DFT results

We ran r²SCAN on the Σ29 (520)[001] symmetric tilt grain boundary in diamond-cubic Ge (remark: may depend on the cell's size) and found that its radius of the largest empty sphere, measured to the nearest atom center is 2.69 Å.
When a bilayer of WSSe (S-W-Se from the bottom) on MoSSe (Se-Mo-S from the bottom) in AbA AbA stacking (sites lettered from the bottom, anions in capitals, strained to a common lattice) is calculated with rev-vdW-DF2 (remark: not checked against measurements; sensitive to the choice of valence shells), the relative stacking energy (AbA BcB set to zero) is 76.13 meV per unit cell and the vdW gap d_vdW (atomic plane to atomic plane) is 3.622 Å.
We ran r2SCAN+rVV10 on EtSH adsorbed on Si(100)-(2×1), with one Cl on each dimer atom (0.85 intact molecules per nm²) and found that its surface distortion energy is 0.00 eV, its energy cost of distorting the adsorbate from its free geometry to its adsorbed geometry is 0.00 eV, its interaction term of the adsorption energy, with adsorbate and surface in their deformed geometries is -0.27 eV and its nonlocal correlation contribution to the adsorption energy (dispersion) is -0.17 eV.
When a C atom (in C4H9AlO; bonded to O and 2 C) of the adsorbed product of the step O-AlMe(OiPr)* + H → O-AlMe(OCMe2)* + H2 (earlier: AlMe2(OiPr) monomer binds at O-H and loses Me as CH4) on hydroxylated α-cristobalite SiO₂(101) (single silanols, 4.9 OH/nm²) (areal coverage of 0.61 per square nanometer) is calculated with r2SCAN ΔSCF on r2SCAN+rVV10 geometries (remark: its lab check passed, but had no case like this; the product may have lower forms; about the mean of a spin-split line), the carbon 1s ionisation energy referred to the adsorbate-free surface's vacuum level after calibration against a single measured line is 291.38 eV.
We ran scalar-relativistic MP2 on a single gas-phase pair of neutral Li and B atoms (ΔE = E_pair − ΣE_atom, lowest electronic state identified) (remark: not checked against measurements) and found that its pair potential V(r) at r = 0.25 Å is 306.9 eV, its pair potential V(r) at r = 0.3 Å is 212.1 eV, its pair potential V(r) at r = 0.35 Å is 149.9 eV, its pair potential V(r) at r = 0.4 Å is 108.1 eV, its pair potential V(r) at r = 0.45 Å is 79.43 eV and its pair potential V(r) at r = 0.5 Å is 59.56 eV.
When a V_Zn center in monoclinic InGaZnO₄ (space group No. 10) (Ga and Zn ordered in rows, charge -1, spin 1/2, about Cs symmetry, nucleus: O with 3 In at 2.20 to 2.21 Å, with the most spin) is calculated with r2SCAN on HSE06 geometries (remark: this charge is never the stable one), the ¹⁷O quadrupolar coupling constant C_Q is -9.51 MHz and the site spin magnetisation (Voronoi-cell integration) is 0.649 electrons.
When an O atom (bonded to 2 In and 2 Zn; 3.25 Å from the defect) at interstitial H (charge +1; as a hydroxyl; nearest metals Zn at 2.4 Å, In at 2.5 Å, Zn at 2.5 Å, In at 2.6 Å and In at 2.6 Å) in amorphous In-Ga-Zn-O (In:Ga:Zn = 4:2:3) is calculated with HSE06 on r2SCAN geometries (remark: such values missed their lab check; a learned potential made the glass), the C_Q(¹⁷O) is 3.00 MHz.
We ran r²SCAN on fluorine incorporated in place of oxygen in an amorphous Ga-Zn-O network (Ga-to-Zn ratio of 2 to 1) (O site originally coordinated by three Ga atoms at 1.89, 1.93 and 1.96 Å) (remark: a learned potential made the glass; not checked against measurements; one site in one model; includes a lasting rearrangement of the glass) and found that its charge-state transition level (-1/+1) under the CBM is -0.24 eV.
We ran scalar-relativistic r2SCAN on a single gas-phase pair of neutral K and Sr atoms (for the lowest state found, signed by the polarity of the strontium end) and found that its dipole moment at a separation of 1.2 Å is -0.71 D, its dipole moment at a separation of 1.3 Å is -0.12 D, its dipole moment at a separation of 1.4 Å is 0.23 D, its dipole moment at a separation of 1.5 Å is 0.37 D, its dipole moment at a separation of 1.6 Å is 0.34 D and its dipole moment at a separation of 1.8 Å is -1.74 D.
When a freestanding Hf₀.₅Zr₀.₅O₂ membrane with (011) faces and 8 cation layers, derived from the polar oIII polymorph (Pca2_1) (polar axis along c, alternating Hf and Zr planes, 3 HCl adsorbed per 37 Å² surface cell on each side) is calculated with r2SCAN+rVV10 (remark: not checked against measurements; it may have no barrier to the lower form; some molecules are loosely bound and turn easily; sensitive to the arrangement of H; only metastable; the k-mesh can miss a band edge), the electron affinity χ of the positively poled surface, referenced to the bulk conduction band minimum is 3.19 eV and the E_vac − E_CBM(bulk) at the negative polar face is 5.39 eV.
When a single gas-phase pair of neutral Ni and Pt atoms (ΔE = E_pair − ΣE_atom, lowest electronic state identified) is calculated with scalar-relativistic r2SCAN (remark: not checked against measurements), the pair potential V(r) at r = 0.35 Å is 7707.4 eV, the pair potential V(r) at r = 0.4 Å is 5218.8 eV, the pair potential V(r) at r = 0.45 Å is 3661.8 eV, the pair potential V(r) at r = 0.5 Å is 2634.9 eV, the pair potential V(r) at r = 0.6 Å is 1398.0 eV and the pair potential V(r) at r = 0.7 Å is 757.7 eV.
When an O atom (in C5H7O2; bonded to C, and to Ru of the surface; O-C 1.25 Å, O-surface Ru 2.13 Å) of the adsorbed product of the step Cu(acac)2 → Cu(acac)* + acac* on uncovered (0001) face of ruthenium (areal coverage of 0.99 per square nanometer) is calculated with PBEsol ΔSCF on r2SCAN+rVV10 geometries (remark: its lab check passed, but had no case like this; the product may have lower forms), the O 1s core-level binding energy relative to E_F (calibrated against one experimental peak) is 531.37 eV.
When one Ta atom on free-standing monolayer 1H-MoS2 with three empty S columns about one ring (where it lands) is calculated with r2SCAN+rVV10, the q_Bader(Ta) is 0.81 e, the m_Hirshfeld(Ta) is 0.03 μ_B, the total magnetization is 1 μ_B, the shortest Ta-Mo distance is 2.54 Å and the shortest Ta-S distance is 2.63 Å.
When gaseous OsC4O4 in the saturated vapor over solid Os3(CO)12 (molecular crystal, space group P21/c, 4 formula units per primitive cell) is calculated with r2SCAN-D4//rev-vdW-DF2 (remark: the same calculation in rev-vdW-DF2 missed its lab check on differences between like compounds; melting and decomposition are ignored; this method overstates metal-organics' vapor pressures, on average over tenfold), the amount fraction at the temperature at which the equilibrium vapour pressure is 1 Torr is 3.8e-13.
We ran ωB97M-V//ωB97X-D3(BJ) on gaseous Zr(NMe2)(OH) (name: (dimethylamido)(hydroxo)zirconium) (remark: a ground state's spin is unsure; spin-contaminated) and found that its zirconium 5s content of the orbital vacated by vertical electron removal is 53 %, its zirconium 4d content of the orbital vacated by vertical electron removal is 37 %, its fraction of the orbital vacated by vertical ionization not spanned by the occupied free-atom shells is 7 % and its RMS radius of the orbital vacated by vertical ionization is 1.9 Å.
When a single gas-phase pair of neutral N and Zn atoms (ΔE = E_pair − ΣE_atom, lowest electronic state identified) is calculated with scalar-relativistic MP2 (remark: not checked against measurements; less sure, as one determinant describes the pair poorly), the pair potential V(r) at r = 1.5 Å is 2.448 eV and the pair potential V(r) at r = 1.6 Å is 1.259 eV.
When the gas-phase reaction TiMe4 + H2S → TiMe3(SH) + CH4 is calculated with ωB97M-V//PBE0-D3(BJ) (remark: not checked against measurements), the enthalpy of reaction at 298 K is -130.2 kJ mol⁻¹, the ΔG_rxn at 298 K and 1 bar is -136 kJ mol⁻¹, the ΔG_rxn at 500 K and 1 bar is -139 kJ mol⁻¹ and the ΔG_rxn at 700 K and 1 bar is -142 kJ mol⁻¹.
When the reaction cyclo[C(CH2CH3)(SiH)CHCHCHCH]* → cyclo[C(CH2CH3)(Si)CHCHCHCH]* + H* on Ni/Si-terminated NiSi(010) (axes b < a < c) is calculated with optB88-vdW//rev-vdW-DF2 (remark: not checked against measurements), the reaction energy relative to isolated adsorbed species, without coadsorbate interactions is 0.02 eV.
We ran HSE on interstitial Mo in monoclinic HfO2 (space group P21/c) (net spin 1 μB at charge +1 and 0 μB at charge 0) (remark: the spin is unsure; the host also self-traps holes; such energies were too low in their lab check) and found that its photon energy of vertical emission on hole capture at charge 0, if radiative is 3.57 eV and its vertical optical ionization energy, hole to the valence band, initial charge state +1 is 5.21 eV.
We ran ωB97M-V//ωB97X-D3(BJ) on the gas-phase dissociative electron attachment e⁻ + InMe2(tBu) → InMe(tBu)⁻ + CH3 (remark: not checked against measurements) and found that its thermochemical threshold at 0 K is 1.32 eV.
When the aqueous half-reaction [SnCl2(OH)2(H2O)2] + 2 H⁺ + 2 e⁻ ⇌ [SnCl2(H2O)2] + 2 H2O is calculated with r2SCAN-D4/SMD//B3LYP-D4 with 12 explicit outer waters (remark: the method's mean absolute error on like measurements is 0.30 V), the E°_red (vs. SHE) is 0.05 V.
When the reaction Si-CH3 + H2 → Si-H + CH4 of one molecule with one Si-CH3 bond in hydrogenated amorphous silicon-carbon alloy (a-SiC:H) with 42 at.% H (model composition Si₄₀C₄₄H₆₀) (at one 1.89 Å bond picked for a low transition state, with the attacked Si bonded to 3 C and 1 Si, and the leaving C to 3 H and 1 Si at angles of 107°, 107° and 119° to the bond) is calculated with PBE0-D3(BJ) on r2SCAN+rVV10 geometries (remark: the same calculation in r2SCAN+rVV10 missed its lab check on reaction energies; the glass is a bond-switching model), the net reaction energy (zero at infinitely separated molecule and glass, byproduct evolved as free gas, exothermic negative) is -0.37 eV.
We ran r2SCAN-D4//ωB97X-D3(BJ) on the gas-phase dissociation APTES → CH3CH2OSi(CH2CH2)(OCH2CH3)2 + CH2NH2 (parent molecule: (3-aminopropyl)triethoxysilane) (remark: not checked against measurements) and found that its 0 K bond dissociation energy is 2.99 eV.
When V_O defect in amorphous In-Ga-Zn oxide, In/Ga/Zn = 3/1/2 (168-atom model no. 3, E_F = E_CBM, chemical potential from ½O₂) is calculated with HSE06 (relaxed in HSE06) (remark: a learned potential made the glass; not checked against measurements), the minimum formation energy among the sites for charge +2 is 1.87 eV and the minimum formation energy among the sites for charge 0 is 2.43 eV.